Computed values

PBE+D3(BJ) gives CdI2-type MgI2 in #164 a calculated band gap of 3.5 eV. PBE+D3 predicts that a sheet of HgGeBr5Cl (remark: doubtful) has an electron affinity of 5.3 eV.